First-principles data

* uranyl sulfate (C2/m): r2SCAN+rVV10 (remark: with spin-orbit coupling) energy relative to the most stable decomposition products 45 meV atom⁻¹
* ε-lutetium sulfide: r²SCAN net magnetization 0.00 Bohr magnetons per atom
* CoGe₃As₆ (P3̄1m), (0001) facet, nonmagnetic calculation: r²SCAN E_vac − EF 5.25 eV
* Sr₄AgO₆ (C2/c): HSE calculated energy band gap 1.71 eV
* ScSbSe₃ (Fdd2): r2SCAN+rVV10 volume 27.3 A^3/atom
* V₅HTe₄ (I4/m): GGA-PBEsol net magnetization 0.00 Bohr magnetons per atom
* Zr2AgH3 (P-3m1): r²SCAN K0 114 GPa
* Ti₂₈Au₁₂Si₂C₂₁ (P3̄): r²SCAN volume 12.6 A^3/atom
* Ti₂FeNi₁₃Zn₈Ga₂Al₄ (Amm2): r²SCAN calculated energy band gap 0.00 eV
* barium erbium niobate (I4/m): r²SCAN self-trapping energy for holes 0.50 eV, single-particle level of the hole polaron measured from the VBM 1.64 eV
* Ba₄CeMn₃(PO₄)₈ (C2/m), (421̄) facet: r²SCAN valence band maximum below the vacuum level 7.22 eV
* SrPb₂V₂O₈ (R3̄m): r²SCAN net magnetization 0.00 Bohr magnetons per atom
* SnGe₂₀Si₁₁ (I4̄2m), (001) facet: r²SCAN (remark: may be polar) surface energy per unit area 1.16 J/m²
* Ca₃SnTe₄ (Cmmm), (021) facet: r²SCAN surface energy per unit area 0.30 J/m²
* MnTi₄O₁₀ (I4₁/a): r2SCAN+U theoretical density 4.01 g cm⁻³, energy relative to the most stable decomposition products 26 meV atom⁻¹
* MgPtSn (F4̄3m): r²SCAN volume 20.8 A^3/atom